First-principles data

At the DFT (PBEsol) level, TiMoC in R3m, rhombohedral shows a mean atomic volume of 12.4 Å^3/atom.
At the DFT (PBEsol) level, the (100) surface of Pb2SnS3 in Imm2 (8.3 Å film) shows an ionization potential (IP) of 4.58 eV.
At the DFT (r2SCAN) level, the (11-20) surface plane of BaPtZn in P63/mmc, hexagonal (film 8.8 angstroms in thickness) shows a WF of 2.77 eV.
According to DFT (r2SCAN), Cd3Hg2STe4 in P1, triclinic has a directionally averaged hole effective mass (harmonic mean) of 0.106 m0.